With DFT (PBEsol), we obtain for a free-standing 1.19 nm thick (0001) film of Co [P63/mmc] (6 atomic layers, with 9.6 F atoms/nm² adsorbed in an ordered layer on the top face) a z(F) − z(highest film atom) of 1.36 Å and a d_min(F_ads–Co) of 1.97 Å.